DFT results

EuAl2Ge2 (11-20) (P-3m1), 6.3 Å thin film; r²SCAN; net spin moment: 1.40 μ_B/atom
Sc2Fe3Cu (P63/mmc); r²SCAN; net spin moment: 0.94 μ_B/atom
MnPt2Al (110) (P4/mmm), 16.1 Å thin film; HSE (remark: not the ground state); net spin moment: 1.13 μ_B/atom
Mn2Ni12AlCd (I4/mmm); r²SCAN; net spin moment: 0.80 μ_B/atom
CaMnOS (100) (Cmc2_1), 5.6 Å thin film; GGA-PBEsol (remark: not the ground state); net spin moment: 1.25 μ_B/atom
FePt4 (I4/m), (100) surface, 6.1 Å film; r²SCAN; net spin moment: 0.91 μ_B/atom
Ni7RhPd2 (C2); r2SCAN+rVV10; net spin moment: 0.71 μ_B/atom
Ni2Zn2Ge, (10-10) film, about 14 Å thick (on the ordered crystal's own axes), with Co for the outermost Ni; GGA-PBEsol; net spin moment: 0.05 μ_B/atom